{"compound": "Gd2Ir3Zn", "space_group": "R-3m", "system": "(0001) surface", "method": "r2SCAN", "work function [eV]": 3.03}